Simulation summary

LDA run on α-In2Se3-type Al2Se2Te monolayer ordered Se-Al-Se-Al-Te upward, polar form = the one with the fourfold metal at the bottom, this one polar too but AbBaC-stacked, with the cell kept at the polar form's (remark: not checked against measurements; the gap closes away from the polar form, so it's sensitive to the k-mesh) finished: energy relative to the polar form = 10.61 meV per 5-atom cell
PBEsol run on 2D In2Se3 (monolayer, structure type α-In2Se3), in a form with sixfold metals and the middle anion off-centre, on its own relaxed lattice (remark: not checked against measurements) finished: energy relative to the polar form = -27.18 meV per 5-atom cell
r2SCAN+rVV10 run on α-In2Se3-type In2S2Se monolayer ordered S-In-S-In-Se upward, the polar form is the one with its fourfold metal below, in a form with sixfold metals and the middle anion off-centre, on its own relaxed lattice (remark: not checked against measurements) finished: energy relative to the polar form = -11.94 meV per 5-atom cell
r2SCAN+rVV10 run on α-In2Se3-type Ga2S2Se monolayer ordered S-Ga-S-Ga-Se upward, ref. polar phase with the 4-coordinated metal on the bottom, AbCaB stacking with both metals 6-coordinated and the central anion centred, fully relaxed lattice (remark: not checked against measurements) finished: energy relative to the polar form = 482.91 meV per 5-atom cell
r2SCAN+rVV10 run on single quintuple layer of AlInSe3 in the α-In2Se3 type with Se-Al-Se-In-Se atomic sheets from the bottom, reversed form (fourfold metal above) on the polar form's lattice, polar form being the one with its fourfold metal below (remark: not checked against measurements) finished: energy relative to the polar form = 193.90 meV per 5-atom cell, V(top vacuum) − V(bottom vacuum) = 1.553 V
PBEsol run on α-In2Se3-like monolayer In2S3, at -2% biaxial strain, in a form with sixfold metals and the middle anion off-centre, on the polar form's lattice (remark: not checked against measurements) finished: energy relative to the polar form = -84.62 meV per 5-atom cell
LDA run on single quintuple layer of GaInS3 in the α-In2Se3 type with S-Ga-S-In-S atomic sheets from the bottom, centred-middle-anion AbCaB stacking, both metals sixfold, clamped to the polar lattice, referenced to the polar form with its fourfold metal below (remark: not checked against measurements) finished: energy relative to the polar form = 404.34 meV per 5-atom cell
PBEsol run on α-In2Se3-type AlInSSe2 monolayer, atomic planes Se/Al/S/In/Se from bottom to top, polar form = the one with the fourfold metal at the bottom, this one polar too but AbBaC-stacked, with the cell kept at the polar form's (remark: not checked against measurements) finished: energy relative to the polar form = 3.31 meV per 5-atom cell